Calculated properties

- Pt2BiSe3 (R-3m), neutral Pt vacancy (6-fold site), 48-atom cell: r2SCAN near-Fermi-level density of states (DOS, window half-width ≈ 0.4 eV) 0.348 states/eV per atom
- CdSe (Pmmn): HISS computed minimum direct band gap 1.935 eV; vs lab value: CdSe (wurtzite, P63mc): band gap 1.75 eV (298 K)
- In3GaTe2Se2 (Pm), 2D form, 1 layer: HSE06+D3 computed minimum direct band gap 1.966 eV
- Ga2Al2PAs3 (Fmm2): r2SCAN lattice parameter a 7.951 Å, unit-cell edge length b 7.956 Å, unit-cell edge length c 11.22 Å
- Ca2Pt3Cu (R-3m), neutral antisite calcium on the platinum sublattice, 24-atom cell, from the pure elements: vdW-DF-C09 (remark: doubtful: it includes the strain energy of another functional's geometry) defect formation enthalpy ΔHf 1.99 eV
- TiFeH (Pmma): PET-OMat-S (machine-learned potential) GH 68.24 GPa, Young's modulus (Voigt–Reuss–Hill average) 179.7 GPa, ν_VRH 0.317, polycrystalline P-wave velocity 6.429 km/s, vt (polycrystal) 3.330 km/s, Debye temperature derived from elastic moduli 525.5 K
- LaBiTe (Pnma), (100) surface, 16.0 Å film: r2SCAN+SOC computed energy band gap 0.00 eV
- K2HgGeSe4 (I-42m), (100) surface, 4.0 Å film: PBEsol ionization potential (IP) 5.36 eV
- Ag5CuAu (P2/m): PET-OMat-S (machine-learned potential) vt (polycrystal) 1.447 km/s, Debye temperature derived from elastic moduli 189.4 K
- Hf2TiO6 (P4_2/mnm), (001) surface, 18.7 Å film: r2SCAN surface formation energy 2.14 J/m2
- Mg2Ir3Sb, (10-10) slab, about 8 Å thick (on the ordered crystal's own axes), with Zn for the outermost Mg: HSEsol computed energy band gap 0.00 eV
- δ-Al3Ni2, germanium on the nickel site, 1 in 12: r2SCAN lattice parameter a 4.044 Å, unit-cell edge length c 4.870 Å, average distance from the impurity site to the 11 nearest atoms 2.633 Å, volumetric strain based on volume per atom 2.063 %
- Heusler Co2MnGa (Fm-3m), lead on the manganese site, 1 in 8: PBEsol+DMFT long-time d-shell moment in the paramagnet (maximum over sites) 3.396 Bohr magnetons, largest instantaneous d-shell moment m_inst 3.587 Bohr magnetons
- SrO3 (Aea2), (100) surface, 14.7 Å film: r2SCAN+D3(BJ) ionization potential (IP) 4.31 eV
- Co3Si (P6_3/mmc), magnesium on the cobalt site, 1 in 18: r2SCAN substitutional energy 0.86 eV
- TiV2Ir (F-43m), niobium on the vanadium site (next to 4 Ti and 4 V), 1 in 16: r2SCAN lattice parameter a 6.078 Å, average distance from the impurity site to the 8 nearest atoms 2.657 Å, volumetric strain based on volume per atom 0.967 %
- La2Se3 (P2_1/m), (100) surface, 8.2 Å film: LDA (remark: doubtful: it includes the strain energy of another functional's geometry) surface formation energy 0.62 J/m2
- Gd3CuO6 (P-1), (110) surface, 11.8 Å film: HISS (remark: doubtful: the cells may differ in a second way, such as a distortion that only some of them made, so their differences needn't come from the stated change) electron affinity 4.52 eV
- Pt5S3Se5Te2 (P3m1), oxygen on the sulfur site (site 3 of 3), 1 in 9: HSE06+D3(BJ) (remark: doubtful: it includes the strain energy of another functional's geometry) substitutional energy 1.29 eV
- TiV6Mo5 (Cmmm), (010) surface, 19.4 Å film: HSEsol electron work function 4.88 eV
- Mg4PdAl, (100) slab, about 10 Å thick, with Cd for the outermost Mg: PBEsol near-Fermi-level density of states (DOS, window half-width ≈ 0.2 eV) 0.423 states/eV per atom
- IrSF (R3m), iodine on the sulfur site, 1 in 16: r2SCAN+D3(BJ) lattice parameter a 3.362 Å, unit-cell edge length c 14.84 Å, average distance from the impurity site to the 3 nearest atoms 2.524 Å, volumetric strain based on volume per atom 2.143 %
- SrMnGe (P4/nmm), (100) surface, 6.0 Å film: PBEsol surface formation energy 1.00 J/m2
- CaMgAsO4F (C2/c), Bi substituting for Ca, 1 in 4: r2SCAN+rVV10 (remark: doubtful: it includes the strain energy of another functional's geometry) substitutional energy 6.84 eV